Computed values

Within PBEsol, trigonal Ba$_3$Ga$_3$Ge$_2$SbO$_{14}$ (space group P321) is found to have a bulk modulus B$_0$ of 99 GPa. FeAs2 (space group Pnnm) (at 4 GPa) was studied in PBEsol, where its bulk modulus B$_0$ equals 178 GPa. Within rVV10, SbAlSe3 (space group R3m) is found to have a bulk modulus B$_0$ of 39 GPa. HfPdGa2 (space group P4/mmm) was studied in HSE06, where its bulk modulus B$_0$ equals 132 GPa. YPt3P (space group P4mm) was studied in PET-MAD-S 1.6 (machine-learned potential), where its bulk modulus B$_0$ equals 157 GPa. orthorhombic MnFe$_2$ (space group Cmcm) was studied in PET-OMat-S (machine-learned potential), where its bulk modulus B$_0$ equals 208 GPa. Within PET-OMat-S (machine-learned potential), tetragonal ScZrTi$_2$P$_2$ (space group I4mm) is found to have a bulk modulus B$_0$ of 132 GPa. orthorhombic Fe$_2$Co$_2$NiPt$_3$ (space group Fmmm) was studied in r²SCAN, where its bulk modulus B$_0$ equals 214 GPa. Within PET-OMAD-S (machine-learned potential), tetragonal CaNi$_2$P$_2$ (space group I4/mmm) is found to have a bulk modulus B$_0$ of 124 GPa. Within PBEsol, Sc6In4GaSn (space group I4/mmm) is found to have a bulk modulus B$_0$ of 75 GPa. Within PET-MAD-S 1.6 (machine-learned potential), tetragonal IrPtCu$_6$ (space group P4/mmm) is found to have a bulk modulus B$_0$ of 170 GPa. tetragonal Sr$_4$Ag$_2$N (space group I4/mmm) was studied in PBEsol, where its bulk modulus B$_0$ equals 34 GPa.